DFT results

| crystal | space group | case | method | remark | result |
|---|---|---|---|---|---|
| amorphous SiO₂ surface bearing 4.1 OH groups per nm² | - | reaction [C4H7O2]* + HfCp(NMe2)3 → NMe2* + [C4H7O2]Hf(C5H5)(NMe2)2 (HfCp(NMe2)3 = (cyclopentadienyl)tris(dimethylamido)hafnium) at a full inhibitor layer of butanoic acid (bound by nPrCOOH + OH* → C4H7O2* + H2O; 3.4 per nm²), less one molecule per cell,, simulation cell cross-section 1.45 nm² | ωB97M-V//r2SCAN+rVV10 | not checked against measurements; a higher saddle may lie on the way; an unconfirmed saddle; one patch of a glass that a learned potential made; the slab has a lower form | transition-state energy relative to the separated reactants 0.25 eV; activation barrier from the adsorbed state 1.56 eV |
| zinc-blende AlAs | F-43m | In on Al's site, neutral | PBEsol (partly with r2SCAN force constants) + T-matrix | not checked against measurements | frequency of resonant phonon scattering 1.8 THz |
| monoclinic HfO2 | P21/c | Sr on Hf's site next to interstitial H, net spin 0 μB at charge +1 and 1 μB at charge 0 | hybrid DFT (HSE06) | one charge is never the lowest (negative U); from an extrapolated curve; such values missed their lab check | E(q = +1, R_eq of q = 0) − E(q = +1, R_eq of q = +1) 3.00 eV; Huang-Rhys parameter for charge state +1, from the relaxed geometry of charge state 0 69 |
| copper dialuminide (CuAl₂) | #140 | (111) surface, outer planes as cut: Cu2/Al/Al2/Al at depths of 0.0/0.2/0.8/1.4 Å, axes: 6.0 × 6.0 × 4.9 Å | optB88-vdW//rev-vdW-DF2 | not checked against measurements | work function φ 4.54 eV |
| gas-phase reaction CH3C(CH2)NCCH2 → CH3CCH2 + CH2CN | - | - | a collision-limit estimate on PBE0-D3(BJ) with Lindemann falloff | not checked against measurements | common logarithm of an upper bound to k in s⁻¹ at 300 °C, N₂ bath gas at 100 Pa -5.8 |
| gaseous ZnC12H24N2S4 in the saturated vapor over solid Zn2(C6H12NS2)4 (C6H12NS2 has SMILES CCN(C(=S)[S-])C(C)C) | - | molecular crystal, SG P21/c, 2 f.u./primitive cell | PBE0-D4//rev-vdW-DF2 | the same calculation in rev-vdW-DF2 missed its lab check on differences between like compounds; melting and decomposition are ignored; this method overstates metal-organics' vapor pressures, on average over tenfold | gas-phase mole fraction at the 1 Torr saturation temperature 1 |
| Ru (0001), bare | - | reaction Ru(tmm)(CO)3 → Ru(tmm)(CO)2* + CO* (Ru(tmm)(CO)3 = tricarbonyl(trimethylenemethane)ruthenium) at a full inhibitor layer of butylamine (bound by BuNH2 → C4H10N* + ½ H2; 2.5 per nm²), in-plane cell area 1.57 nm², pressure of the gas 10 Pa | transition-state theory on optB88-vdW//r2SCAN+rVV10 | not checked against measurements; from a constrained structure, not a true saddle; the inhibitors move aside, over an unknown barrier; the rate leaves out the wait in a deeper state, so may be far too fast; the top may be a constrained point on the way into the layer; with estimated vibrations | log10 of the rate constant from the adsorbed state in s⁻¹ at 250 °C 1.0 |
| the reaction MoO(NH)Cl4* + H* → MoO(NH)Cl3* + HCl* on Mo/N-terminated β-Mo2N(001) | - | - | harmonic transition-state theory on optB88-vdW//rev-vdW-DF2 | the same calculation in rev-vdW-DF2 missed its lab check on barriers; a much lower path may exist; only an estimate, as no saddle converged; further bonds break past the saddle | 200 °C forward rate constant per site at unit coverages, log10(k/s⁻¹) -12.3; 300 °C forward rate constant per site at unit coverages, log10(k/s⁻¹) -7.8; 400 °C forward rate constant per site at unit coverages, log10(k/s⁻¹) -4.6; log10(k_rev/s⁻¹) at 300 °C, per site at unit coverages -13.2 |
| ZnEt2 adsorbed on bare Ta(110) | - | coverage 0.81 per nm², intact | r2SCAN+rVV10 | at best metastable, as a reacted form is lower in r2SCAN+rVV10 | minimum Zn-Ta distance between adsorbate Zn and surface Ta 2.73 Å; minimum C-Ta distance between adsorbate C and surface Ta 2.25 Å; minimum H-Ta distance between adsorbate H and surface Ta 2.11 Å; largest-magnitude change in Zn-C bond length on adsorption (signed) 0.333 Å; largest-magnitude change in C-H bond length on adsorption (signed) 0.061 Å; largest adsorption-induced change in C-C bond length -0.012 Å |
| substitutional chlorine impurity (Cl_O) in low-density (4.75 g cm⁻³) amorphous InGaZnO₄ | - | n-type limit (E_F at the CBM), chemical potentials set by ½Cl₂ and ½O₂, original first shell of the O site: Ga at 1.81 Å, In at 2.05 and 2.21 Å | HISS | a learned potential made the glass; not checked against measurements; one site in one model; may include the glass's own relaxation | formation energy in charge state +1 2.07 eV |
| NaCl-type GaN with 8.33% Ca and 8.33% Zr substitution on the cation sublattice | - | fully relaxed, single Ga₄₀Ca₄Zr₄N₄₈ SQS | HSE06 on r2SCAN+rVV10 geometries | not checked against measurements | ΔE_v relative to wurtzite (anion alignment) 0.11 eV; conduction band minimum relative to that of the wurtzite phase, anion-aligned 0.09 eV |
| boron arsenide (BAs) | #216 | APB on (110), offset in-plane from the ideal structure, biaxially tensile-strained by 2% parallel to the plane | DFT (r2SCAN) | not checked against measurements | planar fault energy 274 mJ/m² |
| the reaction CNH2* → NH2* + C* on Si-terminated TiSi(210) (axes b < c < a) | - | - | harmonic transition-state theory on RPBE//rev-vdW-DF2 | - | log10 of the forward rate constant in s⁻¹ at 200 °C -3.6; log10 of the forward rate constant in s⁻¹ at 300 °C -0.5; log10 of the forward rate constant in s⁻¹ at 400 °C 1.6 |
| clean GaN(000-1)-2×2 with Ga adatoms | - | reaction Ga(CH3)3(g) → Ga(CH3)2* + CH3* (dissociative adsorption; Ga(CH3)2 goes to the N rest atom and CH3 to the Ga adatom) at an adatom and the nearest rest atom (bare Ga and bare N), 1.05 nm² cell | rev-vdW-DF2//r2SCAN+rVV10 | r2SCAN+rVV10 missed its lab check on barriers | activation energy from the adsorbed state 0.02 eV; transition-state energy relative to the separated reactants -1.76 eV; backward reaction barrier 1.36 eV |
| RuH(PF₃)* on mixed Ru/Si-terminated RuSi(110) (CsCl structure) | - | - | rev-vdW-DF2 | this method missed its lab check | formation energy (reference phases: Ru(s), HF(g), PH₃(g), H₂(g)) -1.93 eV |
| anatase cell of 8 TiO₂ units with indium replacing 1 of the titanium atoms and 1 Li in the interstices | - | minimum-energy arrangement among those tried, cell and ions relaxed to zero stress, Cm, a ≤ b along the undistorted anatase axes, single-domain state, fixed cell, 0 K | DFT (PBEsol) | the same calculation in r2SCAN+rVV10 missed its lab check; the cell is polar, so this may be a frozen ferroelectric's response | b-axis large-signal dielectric constant κ for a ±1 MV/cm field swing 105; b-axis polarisation at 1 MV/cm relative to zero field 9.24 μC cm⁻²; stored energy density ∫E dP from 0 to 1 MV/cm along b 3.57 J/cm³ |
| tantalum aluminum carbide (Ta₂AlC) | #194 | H bound to the C vacancy, H adjacent to 6 Ta | PBEsol on rescaled r2SCAN geometries | not checked against measurements | binding energy E_b between the vacancy and the H interstitial (zero-point vibrations omitted, positive if binding is favourable) 0.97 eV; vacancy trap binding energy for the hydrogen interstitial (attraction positive, r2SCAN ZPVE included) 1.00 eV |
| p(2×2)-reconstructed clean Ge(100) with buckled dimers | - | recoil ejection of Ge from the surface, kick along the outward normal to the Ge atom, which has 3 Ge-Ge bonds to the surface and is outermost, 1.28 nm² cell at 0 K | DFT (r2SCAN) | - | mean length of its Ge-Ge bonds to the surface (before the kick) 2.53 Å |
| rupture of the Si–N linkage of SiF₃–NH₂ (a molecular model of silicon nitride) by HF and H₃O⁺ acting together in water | - | 1 M pre-complexed etchant, +3 explicit H2O, associative route, alternative to the lowest route found | LC-ωPBE-D3(BJ)/SMD//B3LYP-D4 | this method missed its lab check; ωB97M-V's Si-N barriers are far below those from measured etch rates | largest free energy barrier at 25 °C measured from the reactants or any preceding minimum 85.7 kJ mol⁻¹ |
| polar orthorhombic (Pca21) Hf0.5Zr0.5O2 with Tm on 18.8% of the cation sites and compensating vacancies on 4.69% of the O sites | - | stress-free, one quasi-random Hf13Zr13Tm6O61 cell, single domain, axis 1 the long one and 3 along the polarization as counted from fluorite | DFT (LDA) | not checked against measurements; the polar phase is strongly distorted | piezoelectric tensor element e33 -0.44 C m⁻²; piezoelectric tensor element e31 1.73 C m⁻²; piezoelectric tensor element e32 -0.56 C m⁻²; piezoelectric tensor element e15 0.34 C m⁻²; piezoelectric tensor element e24 0.97 C m⁻² |
| Cl on O's site in amorphous In-Zn oxide (In:Zn = 5:1) | - | at an O site originally bonded to In at 2.04 Å, In at 2.11 Å, In at 2.15 Å | DD-PBE0 | a learned potential made the glass; not checked against measurements; one site in one model | incorporation energy of ½Cl₂ into the O vacancy (initial charge 0, final charge +1, Fermi energy at the CBM, negative if exothermic) -2.02 eV; incorporation energy of ½Cl₂ into the O vacancy (initial charge +2, final charge +1, Fermi energy at the CBM, negative if exothermic) -2.01 eV |
| gas-phase AsOCl fragmenting into AsCl and atomic oxygen | - | - | r2SCAN-D4//ωB97X-D3(BJ) | not checked against measurements | BDE(0 K) 5.21 eV |
| NH₂_ads + O_ads → NH_ads + OH_ads over PtSi(011) with Si termination (cell axes b < a < c) | - | - | optB88-vdW//rev-vdW-DF2 | the same calculation in rev-vdW-DF2 missed its lab check; the surface itself rearranges | E_act vs. separately adsorbed reactants 0.53 eV |
| Al3Sc | Pm-3m | free-standing 0.94 nm thick (111) film, 4 atomic layers, 300 K, current along [10-1] | RPBE on rescaled r2SCAN geometries | not checked against measurements | ballistic conductance normalised to width 6.11 G₀/nm; ballistic conductance per unit area 0.495 ×10¹⁵ S/m²; ballistic conductance per unit area relative to bulk 0.882; ratio of electrical conductivity to that of the bulk for a common constant relaxation time 0.443 |